According to DFT-r2SCAN, Mn substituting for Al at the coincidence interface of Al3Sc(111) with Ti(0001) (one solute atom per 0.87 nm², matched at 1:4 surface cells, rotated by 0°, Ti strained by -1.6% and -1.6%) (remark: not checked against measurements; an idealized interface, with no sites tried inside the Ti) has a segregation energy from a substitutional site in bulk Al3Sc (negative if bound) (most stable site) of 0.08 eV.
According to DFT-r2SCAN, Ru substituting for Al at the Σ3 (112)[1-10] symmetric tilt grain boundary in L1_2 Al3Sc (Γ = 1/1.64 atoms/nm²) (remark: not checked against measurements) has a segregation energy from a substitutional site in bulk Al3Sc (negative if bound) (most stable site) of -0.21 eV.